We ran detailed balance with unit sticking on rev-vdW-DF2 on HCOOH on Ir(211) (remark: this method missed its lab check on binding energies) and found that its log10 of the desorption rate constant in s⁻¹ (200 °C) is 5.1, its log10 of the desorption rate constant in s⁻¹ (300 °C) is 7.1 and its log10 of the desorption rate constant in s⁻¹ (400 °C) is 8.4.